Simulation summary

## monoclinic (P21/c) HfO2 with Gd on 12.5% of the cation sites, Ge on 6.25% of the cation sites and compensating vacancies on 3.12% of the O sites, stress-free, one quasi-random Hf26Gd4Ge2O62 cell
r2SCAN+rVV10 results
remark: a more distorted form of the stress-free monoclinic phase is lower
effective number of nearest neighbors of Gd: 6.4
average bond length of Gd: 2.282 angstrom
effective number of nearest neighbors of Hf: 6.3
average bond length of Hf: 2.113 angstrom
effective number of nearest neighbors of Ge: 5.7
average bond length of Ge: 1.903 angstrom